Calculated properties

K₂Fe₄O₇ [P3̄1m, No. 162] by PBE+U → lattice constant a 5.270 Å, lattice constant c 6.943 Å
ZnScAlSe₄ [R3m, No. 160], at 4 gigapascals by GGA-PBEsol → lattice constant a 3.813 Å, lattice constant c 36.57 Å, density 4.904 g/cm³, mean distance to the nearest neighbour 2.425 Å, mean distance from the Se site to its first shell of neighbours 2.563 Å